First-principles data

According to ωB97M-V//r²SCAN+rVV10, H<sub>2</sub> adsorbate on bixbyite In<sub>2</sub>O<sub>3</sub>(111) bearing 3.4 bridging F per nm² from fluorination (associative (non-dissociative) adsorption at 0.56 nm⁻²) (remark: not checked against measurements) has an adsorption energy (negative if bound) of -0.16 eV.
At the rev-vdW-DF2 level, CH3OH adsorbed on Hf/N-terminated HfN(100) (remark: this method missed its lab check) shows an adsorption energy (negative if bound) of -0.90 eV and a formation energy (against CH4(g), H2O(g) and H2(g)) of 0.28 eV.
At the rev-vdW-DF2 level, CH<sub>3</sub>CN adsorbed on the Al/Co-terminated (110) surface of CoAl precovered with Al at 14.3 nm⁻² (A = 0.91 nm²) (remark: this method missed its lab check on clean surfaces) shows an adsorption energy (negative if bound) of -1.39 eV and a change in adsorption energy from the clean surface (positive if weaker) of 0.78 eV.
At the r²SCAN+rVV10 level, acetic acid adsorbed on GaAs(100)-(2×2), ending in As-S pairs (associative (non-dissociative) adsorption at 0.78 nm⁻²) (remark: not checked against measurements) shows an adsorption energy (negative if bound) of -0.73 eV.
According to RPBE//rev-vdW-DF2, (CH3)2NNH2 adsorbed on Mo(110) with an F precoverage of 10.7 nm⁻² (1.12 nm² of surface per periodic cell) (remark: the same calculation in rev-vdW-DF2 missed its lab check on clean surfaces; the layer rearranges into a higher form than its reference, and a lower one may exist; the layer has a lower arrangement that the search missed) has an adsorption energy (negative if bound) of -0.81 eV and a change in adsorption energy from the clean surface (positive if weaker) of -0.20 eV.
According to HSE06-D3//r²SCAN+rVV10, CF adsorbed on the clean m-HfO<sub>2</sub>(-111) surface (associative (non-dissociative) adsorption at 0.76 nm⁻²) (remark: not checked against measurements; at best metastable, as a reacted form is lower in r2SCAN+rVV10; a bond of the surface opens) has an adsorption energy (negative if bound) of -2.67 eV.
According to HSE06-D3//r²SCAN+rVV10, C2H6 adsorbed on GaN(0001), with NH2 on three in four of the top Ga atoms and NH3 on the rest (coverage 0.95 per nm², intact) (remark: not checked against measurements; the slab has an unscreened polarization field) has an adsorption energy (negative if bound) of -0.22 eV.
According to r²SCAN+rVV10, RuCp2 adsorbate on the bare Nb(110) surface (associative (non-dissociative) adsorption at 0.81 nm⁻²) (remark: this method missed its lab check; partly dissociated, with a bond stretched by over 18%) has an adsorption energy (negative if bound) of -3.36 eV.
At the r²SCAN+rVV10 level, MoO<sub>2</sub>Cl<sub>2</sub> adsorbed on a fluorinated anatase TiO<sub>2</sub>(001) surface with 4.7 F per nm² in terminal (singly coordinated) sites (associative (non-dissociative) adsorption at 0.78 nm⁻²) (remark: not checked against measurements; the real surface's reconstruction is left out) shows an adsorption energy (negative if bound) of -1.45 eV.
According to RPBE//rev-vdW-DF2, adsorbed Ir(C<sub>2</sub>H<sub>4</sub>)<sub>2</sub>(acac) on iridium (111) carrying 7.4 O adatoms/nm² (1.61 nm² cell, acac: acetylacetonate) (remark: the same calculation in rev-vdW-DF2 missed its lab check on clean surfaces) has an adsorption energy (negative if bound) of 1.66 eV.
At the rev-vdW-DF2 level, CH<sub>2</sub>CCH<sub>2</sub> adsorbed on silicon-terminated IrSi(011) (lattice axes b < a < c) with a precoverage of 15.3 Si per nm² (A = 1.57 nm²) (remark: this method missed its lab check on clean surfaces; the surface itself rearranges; the layer is metastable) shows an adsorption energy (negative if bound) of -2.47 eV and a change in adsorption energy from the clean surface (positive if weaker) of -0.57 eV.
At the optB88-vdW//rev-vdW-DF2 level, H2 adsorbed on Al-terminated RuAl(100) precovered with 14.9 Al per nm² (1.07 nm² cell) (remark: the same calculation in rev-vdW-DF2 missed its lab check on clean surfaces; the layer is metastable) shows an adsorption energy (negative if bound) of -0.07 eV and a change in adsorption energy from the clean surface (positive if weaker) of -0.01 eV.
At the r²SCAN+rVV10 level, RuCp2 adsorbed on fluorinated α-Al2O3(0001), with 5.1 terminal F and 5.1 bridging F per nm² (associative (non-dissociative) adsorption at 0.73 nm⁻²) (remark: not checked against measurements; a bond of the surface opens) shows an adsorption energy (negative if bound) of -1.22 eV.
At the RPBE-D3//r²SCAN+rVV10 level, Ti(NMe2)4 adsorbed on fluorinated bixbyite Y2O3(111), with 3.1 bridging F per nm² (associative (non-dissociative) adsorption at 0.52 nm⁻²) (remark: not checked against measurements) shows an adsorption energy (negative if bound) of -1.54 eV.
At the rev-vdW-DF2//r²SCAN+rVV10 level, SiMe3(NMe2) adsorbed on bare diamond(100), with symmetric dimers (2×1) (coverage 0.99 per nm², intact) (remark: the same calculation in r2SCAN+rVV10 missed its lab check; at best metastable, as a reacted form is lower in r2SCAN+rVV10) shows an adsorption energy (negative if bound) of -0.57 eV.
At the RPBE//rev-vdW-DF2 level, HCHO* on Ru(0001) bearing 3.1 pre-adsorbed N,N′-dimethylacetamidinate (Me-amd) ligands per nm² (1.59 nm² cell, Me-amd: N,N'-dimethylacetamidinate) (remark: the same calculation in rev-vdW-DF2 missed its lab check on clean surfaces) shows an adsorption energy (negative if bound) of -0.05 eV.
According to rev-vdW-DF2, CO adsorbed on the Si-terminated NbSi<sub>2</sub>(10-12) surface pre-covered by 11.7 O nm⁻² (A = 1.53 nm²) (remark: this method missed its lab check on clean surfaces; the surface itself rearranges; the layer rearranges into a higher form than its reference, and a lower one may exist; the layer has a lower arrangement that the search missed; may include a further rebuilding of the surface) has an adsorption energy (negative if bound) of -1.33 eV and a change in adsorption energy from the clean surface (positive if weaker) of 0.09 eV.
At the r²SCAN+rVV10 level, dicobalt hexacarbonyl tert-butylacetylene adsorbed on Ge(100)-(2×1), with one Cl on each dimer atom (coverage 0.78 per nm², intact) (remark: not checked against measurements) shows an adsorption energy (negative if bound) of -0.64 eV.
According to rev-vdW-DF2, atomic Cl adsorbed on Si-terminated tetragonal MoSi2(112) precovered with 6.5 Br per nm² (1.24 nm² cell) (remark: this method missed its lab check on clean surfaces; the surface itself rearranges; the layer has a lower arrangement that the search missed) has an adsorption energy (negative if bound) of -3.17 eV and a change in adsorption energy from the clean surface (positive if weaker) of 0.61 eV.
At the rev-vdW-DF2 level, CpH adsorbed on Al-terminated D023-ZrAl3(110) (remark: this method missed its lab check) shows an adsorption energy (negative if bound) of -1.19 eV and a formation energy (against CH4(g) and H2(g)) of 4.81 eV.
At the HSE06-D3//r²SCAN+rVV10 level, CF<sub>2</sub> adsorbed on an α-cristobalite SiO<sub>2</sub>(101) slab carrying 4.9 Si-H per nm² (associative (non-dissociative) adsorption at 0.61 nm⁻²) (remark: not checked against measurements; at best metastable, as a reacted form is lower in r2SCAN+rVV10) shows an adsorption energy (negative if bound) of -0.16 eV.
According to RPBE-D3//r²SCAN+rVV10, N2O adsorbed on bare AlN(10-10) (coverage 1.08 per nm², intact) (remark: not checked against measurements) has an adsorption energy (negative if bound) of -1.35 eV.
At the HSE06-D3//r²SCAN+rVV10 level, O<sub>2</sub>/SrO-terminated tetragonal SrTiO<sub>3</sub>(001) (clean) (associative (non-dissociative) adsorption at 0.83 nm⁻²) (remark: not checked against measurements; the real surface's reconstruction is left out) shows an adsorption energy (negative if bound) of -0.05 eV.
At the rev-vdW-DF2 level, CH3NHCH2CH2N(CH3)CH3 adsorbed on Al-terminated NiAl(100) (remark: this method missed its lab check) shows an adsorption energy (negative if bound) of -2.09 eV and a formation energy (against CH4(g), NH3(g) and H2(g)) of 2.90 eV.
According to RPBE//rev-vdW-DF2, CH4 adsorbed on Si-terminated MnP-type RhSi(011) (axes b < a < c) precovered with 8.8 CH3 per nm² (A = 1.58 nm²) (remark: the same calculation in rev-vdW-DF2 missed its lab check on clean surfaces; the layer rearranges into a lower form than its reference; the search may have missed a lower arrangement of the layer) has an adsorption energy (negative if bound) of 0.06 eV and a change in adsorption energy from the clean surface (positive if weaker) of -0.03 eV.
According to rev-vdW-DF2, O<sub>2</sub> on the (111) surface of rhodium precovered with 3.0 PF<sub>3</sub> species per nm² (A = 1.01 nm²) (remark: this method missed its lab check on clean surfaces) has an adsorption energy (negative if bound) of -1.69 eV.
According to optB88-vdW//rev-vdW-DF2, I adatom on Si-terminated TaSi<sub>2</sub>(10-12) at an Si precoverage of 11.8 nm⁻² (A = 1.53 nm²) (remark: the same calculation in rev-vdW-DF2 missed its lab check on clean surfaces) has an adsorption energy (negative if bound) of -2.65 eV.
According to vdW-DF2, TiF<sub>4</sub> adsorbed on clean cubic TaN(100) (distorted) (associative (non-dissociative) adsorption at 0.65 nm⁻²) (remark: the same calculation in r2SCAN+rVV10 missed its lab check; the clean slab has a lower form in this method; the thin slab distorts; the surface is metastable, as it has a lower form) has an adsorption energy (negative if bound) of -3.00 eV.
At the RPBE//rev-vdW-DF2 level, TaBr<sub>5</sub> adsorbed on the Al-terminated Al<sub>3</sub>Ta(110) surface pre-covered by 17.2 H nm⁻² (A = 1.4 nm²) (remark: the same calculation in rev-vdW-DF2 missed its lab check on clean surfaces; the surface itself rearranges; the layer rearranges into a higher form than its reference, and a lower one may exist; it may split as it lands; the search may have missed a lower arrangement of the layer; may include a further rebuilding of the surface) shows an adsorption energy (negative if bound) of 0.21 eV and a change in adsorption energy from the clean surface (positive if weaker) of 1.14 eV.
At the r²SCAN+rVV10 level, EtNH2 adsorbed on Si(111), with one H on each top Si atom (coverage 0.87 per nm², intact) (remark: not checked against measurements) shows an adsorption energy (negative if bound) of -0.23 eV.
According to ωB97M-V//r²SCAN+rVV10, W(CO)<sub>6</sub> on pristine rutile-type SnO<sub>2</sub>(110) (associative (non-dissociative) adsorption at 0.78 nm⁻²) (remark: not checked against measurements; depends on the slab's thickness) has an adsorption energy (negative if bound) of -1.27 eV.
According to optB88-vdW//rev-vdW-DF2, Al(C2H5)3 adsorbed on Al-terminated γ-TiAl(110) precovered with 6.6 C2H5 per nm² (1.37 nm² cell) (remark: the same calculation in rev-vdW-DF2 missed its lab check on clean surfaces; the surface itself rearranges; an adsorbed state may be short-lived; may include a further rebuilding of the surface) has an adsorption energy (negative if bound) of -0.90 eV.